BiPb3ScTh3 (R3m, no. 160); r²SCAN; ρ 10.09 g cm⁻³; energy relative to competing phases 54 meV per atom; cohesive energy E_c 4.61 eV/atom; Fermi-level density of states 0.30 per eV per atom